DFT results

Q: What does binary-encounter-Bethe (BEB) theory on Hartree-Fock orbitals with an ωB97M-V threshold give for gaseous SnO(OH)2 (name: dihydroxooxotin) (remark: not checked against measurements)?
A: The σ<sub>ion</sub> (total, electron impact, 100 eV) is 8.16 Å², the σ<sub>ion</sub> (total, electron impact, 200 eV) is 6.87 Å², the σ<sub>ion</sub> (total, electron impact, 500 eV) is 4.22 Å² and the σ<sub>ion</sub> (total, electron impact, 1000 eV) is 2.60 Å².

Task: estimate the binary-encounter-Bethe (BEB) theory on Hartree-Fock orbitals with an ωB97M-V threshold result for gaseous i-C3F7I (name: heptafluoro-2-iodopropane) (remark: not checked against measurements).
Answer: σ<sub>ion</sub> (total, electron impact, 100 eV) 14.4 Å², σ<sub>ion</sub> (total, electron impact, 200 eV) 12.8 Å², σ<sub>ion</sub> (total, electron impact, 500 eV) 8.34 Å² and σ<sub>ion</sub> (total, electron impact, 1000 eV) 5.29 Å²

Task: estimate the binary-encounter-Bethe (BEB) theory on Hartree-Fock orbitals with an ωB97M-V threshold result for gaseous GaCl3(thf) (name: trichloro(tetrahydrofuran)gallium) (remark: not checked against measurements).
Answer: σ<sub>ion</sub> (total, electron impact, 100 eV) 21.5 Å², σ<sub>ion</sub> (total, electron impact, 200 eV) 17.4 Å², σ<sub>ion</sub> (total, electron impact, 500 eV) 10.4 Å² and σ<sub>ion</sub> (total, electron impact, 1000 eV) 6.40 Å²

Q: What does binary-encounter-Bethe (BEB) theory on Hartree-Fock orbitals with an ωB97M-V threshold give for gaseous GaFBr2 (name: dibromofluorogallium) (remark: not checked against measurements)?
A: The σ<sub>ion</sub> (total, electron impact, 100 eV) is 10.2 Å², the σ<sub>ion</sub> (total, electron impact, 200 eV) is 8.26 Å², the σ<sub>ion</sub> (total, electron impact, 500 eV) is 5.04 Å² and the σ<sub>ion</sub> (total, electron impact, 1000 eV) is 3.14 Å².

Q: What does binary-encounter-Bethe (BEB) theory on Hartree-Fock orbitals with an ωB97M-V threshold give for gaseous PF4 (name: phosphorus tetrafluoride) (remark: not checked against measurements)?
A: The σ<sub>ion</sub> (total, electron impact, 100 eV) is 5.90 Å², the σ<sub>ion</sub> (total, electron impact, 200 eV) is 5.58 Å², the σ<sub>ion</sub> (total, electron impact, 500 eV) is 3.77 Å² and the σ<sub>ion</sub> (total, electron impact, 1000 eV) is 2.42 Å².

Q: What does binary-encounter-Bethe (BEB) theory on Hartree-Fock orbitals with an ωB97M-V threshold give for gaseous IrO2Cl2 (name: dichlorodioxoiridium) (remark: not checked against measurements; its ionization threshold is unsure; Hartree-Fock's electronic state may differ from DFT's)?
A: The σ<sub>ion</sub> (total, electron impact, 100 eV) is 12.1 Å², the σ<sub>ion</sub> (total, electron impact, 200 eV) is 10.0 Å², the σ<sub>ion</sub> (total, electron impact, 500 eV) is 6.12 Å² and the σ<sub>ion</sub> (total, electron impact, 1000 eV) is 3.77 Å².

Task: estimate the binary-encounter-Bethe (BEB) theory on Hartree-Fock orbitals with an ωB97M-V threshold result for gaseous SiHFClBr (name: bromochlorofluorosilane) (remark: not checked against measurements).
Answer: σ<sub>ion</sub> (total, electron impact, 100 eV) 9.87 Å², σ<sub>ion</sub> (total, electron impact, 200 eV) 7.82 Å², σ<sub>ion</sub> (total, electron impact, 500 eV) 4.58 Å² and σ<sub>ion</sub> (total, electron impact, 1000 eV) 2.78 Å²

Q: What does binary-encounter-Bethe (BEB) theory on Hartree-Fock orbitals with an ωB97M-V threshold give for gaseous ZnMe(OSiH3) (name: methyl(siloxo)zinc) (remark: not checked against measurements)?
A: The σ<sub>ion</sub> (total, electron impact, 100 eV) is 10.7 Å², the σ<sub>ion</sub> (total, electron impact, 200 eV) is 8.84 Å², the σ<sub>ion</sub> (total, electron impact, 500 eV) is 5.51 Å² and the σ<sub>ion</sub> (total, electron impact, 1000 eV) is 3.46 Å².

Q: What does binary-encounter-Bethe (BEB) theory on Hartree-Fock orbitals with an ωB97M-V threshold give for gaseous NiCl(OH) (name: chloro(hydroxo)nickel) (remark: not checked against measurements; Hartree-Fock's electronic state may differ from DFT's)?
A: The σ<sub>ion</sub> (total, electron impact, 100 eV) is 7.65 Å², the σ<sub>ion</sub> (total, electron impact, 200 eV) is 6.52 Å², the σ<sub>ion</sub> (total, electron impact, 500 eV) is 4.16 Å² and the σ<sub>ion</sub> (total, electron impact, 1000 eV) is 2.63 Å².

Task: estimate the binary-encounter-Bethe (BEB) theory on Hartree-Fock orbitals with an ωB97M-V threshold result for gaseous GeClBr (name: bromochlorogermylene) (remark: not checked against measurements).
Answer: σ<sub>ion</sub> (total, electron impact, 100 eV) 9.77 Å², σ<sub>ion</sub> (total, electron impact, 200 eV) 7.28 Å², σ<sub>ion</sub> (total, electron impact, 500 eV) 4.06 Å² and σ<sub>ion</sub> (total, electron impact, 1000 eV) 2.41 Å²

Q: What does binary-encounter-Bethe (BEB) theory on Hartree-Fock orbitals with an ωB97M-V threshold give for gaseous CuO2 (name: copper dioxide) (remark: not checked against measurements; its ionization threshold is unsure; Hartree-Fock's electronic state may differ from DFT's; a ground state's spin is unsure)?
A: The σ<sub>ion</sub> (total, electron impact, 100 eV) is 5.41 Å², the σ<sub>ion</sub> (total, electron impact, 200 eV) is 4.97 Å², the σ<sub>ion</sub> (total, electron impact, 500 eV) is 3.39 Å² and the σ<sub>ion</sub> (total, electron impact, 1000 eV) is 2.22 Å².

Task: estimate the binary-encounter-Bethe (BEB) theory on Hartree-Fock orbitals with an ωB97M-V threshold result for gaseous ZrCl4(C2H4) (name: tetrachloro(ethylene)zirconium) (remark: not checked against measurements; Hartree-Fock's electronic state may differ from DFT's).
Answer: σ<sub>ion</sub> (total, electron impact, 100 eV) 19.6 Å², σ<sub>ion</sub> (total, electron impact, 200 eV) 15.4 Å², σ<sub>ion</sub> (total, electron impact, 500 eV) 8.93 Å² and σ<sub>ion</sub> (total, electron impact, 1000 eV) 5.39 Å²

Task: estimate the binary-encounter-Bethe (BEB) theory on Hartree-Fock orbitals with an ωB97M-V threshold result for gaseous HfCl4(NMe3) (name: tetrachloro(trimethylamine)hafnium) (remark: not checked against measurements; Hartree-Fock's electronic state may differ from DFT's).
Answer: σ<sub>ion</sub> (total, electron impact, 100 eV) 24.7 Å², σ<sub>ion</sub> (total, electron impact, 200 eV) 19.5 Å², σ<sub>ion</sub> (total, electron impact, 500 eV) 11.4 Å² and σ<sub>ion</sub> (total, electron impact, 1000 eV) 6.88 Å²

Q: What does binary-encounter-Bethe (BEB) theory on Hartree-Fock orbitals with an ωB97M-V threshold give for gaseous CF2ClI (name: chlorodifluoroiodomethane) (remark: not checked against measurements)?
A: The σ<sub>ion</sub> (total, electron impact, 100 eV) is 10.4 Å², the σ<sub>ion</sub> (total, electron impact, 200 eV) is 8.47 Å², the σ<sub>ion</sub> (total, electron impact, 500 eV) is 5.10 Å² and the σ<sub>ion</sub> (total, electron impact, 1000 eV) is 3.13 Å².

Task: estimate the binary-encounter-Bethe (BEB) theory on Hartree-Fock orbitals with an ωB97M-V threshold result for gaseous SiMe2(OH)2 (name: dihydroxydimethylsilane) (remark: not checked against measurements).
Answer: σ<sub>ion</sub> (total, electron impact, 100 eV) 11.6 Å², σ<sub>ion</sub> (total, electron impact, 200 eV) 9.51 Å², σ<sub>ion</sub> (total, electron impact, 500 eV) 5.70 Å² and σ<sub>ion</sub> (total, electron impact, 1000 eV) 3.48 Å²

Q: What does binary-encounter-Bethe (BEB) theory on Hartree-Fock orbitals with an ωB97M-V threshold give for gaseous CrOBr3 (name: tribromooxochromium) (remark: not checked against measurements; its ionization threshold is unsure; Hartree-Fock's electronic state may differ from DFT's)?
A: The σ<sub>ion</sub> (total, electron impact, 100 eV) is 14.1 Å², the σ<sub>ion</sub> (total, electron impact, 200 eV) is 11.2 Å², the σ<sub>ion</sub> (total, electron impact, 500 eV) is 6.57 Å² and the σ<sub>ion</sub> (total, electron impact, 1000 eV) is 4.00 Å².